* TaNbW2S8 (P1), (100) in-plane biaxial strain of -2%: vdW-DF2 (remark: doubtful: the average over energy may be far from the value at the Fermi level itself, and can even change the other way) electronic density of states near the Fermi level (within about 0.4 eV) 0.429 states/eV per atom
* Mg5ZnSe6 (Cmmm): MACE-MPA-0 (machine-learned potential) polycrystalline shear modulus in the Voigt-Reuss-Hill approximation 40.82 GPa, Young's modulus (Voigt–Reuss–Hill average) 100.8 GPa, ν_VRH 0.234, polycrystalline longitudinal sound velocity 5.146 km/s, shear sound speed (polycrystalline) 3.033 km/s, Debye temperature from elastic constants 365.0 K
* Sc5Ga2N7 (R-3m): GGA-PBE hole eff. mass (directional harmonic avg.) 0.496 mₑ
* CdTiCl6, free-standing 2D crystal: RPBE lowest optical phonon frequency at Γ (imaginary shown as negative) 38.96 cm⁻¹
* Al4Sb3Bi (P-4m2): PBE0 calculated bandgap energy 2.17 eV
* Ge5Si3 (P3m1), -1.2% uniaxial strain along [0001]: GGA-PBEsol total energy per atom referenced to zero strain 1.659 meV per atom, tension-positive uniaxial stress -2.015 GPa
* Co2PtPd (Cmmm), no spin: GGA-PBEsol electronic density of states near the Fermi level (within about 0.4 eV) 2.307 states/eV per atom
* ErCo6Ni6B6 (R-3m): GGA-PBE atomic volume 9.9 A^3/atom